DFT results

| Crystal | Symmetry | Case | Theory | Remark | Result |
|---|---|---|---|---|---|
| NiAl3 | C2/m | (010) facet, 6.9 Å film | EAM (force field) | - | surface energy 1.24 J/m2 |
| trigonal Te | P3121 | (0001) surface, 8.0 Å film | DFT-PBE | - | surface energy 0.56 J/m2 |
| sulvanite-type Cu3TaS4 | - | - | DFT-PBEsol | - | formation energy -0.63 eV/atom |
| K2PbO3 | Cmcm | - | DFT (LDA) | doubtful | hole mass (harmonic mean over directions) 1.934 m_e |
| Al4GeO8 | C2/m | (001) surface, 22.7 Å film | vdW-DF-cx | - | electron affinity 4.73 eV |
| Li3As | P6/mmm | neutral lithium-site vacancy (2-fold site), 32-atom cell | PBE0 | - | calculated gap between filled and empty levels 0.000 eV; net spin moment of the cell 0.987 μB; largest spin moment on one atom 0.149 μB |
| Sb2SeTe2 | R3m | ultrathin sheet, 3 layers | PBEsol+D3(BJ) | doubtful | electron affinity 5.18 eV |
| W3MoO8 | Imm2 | - | PBE+D3(BJ) | - | hole mass (harmonic mean over directions) 0.480 m_e |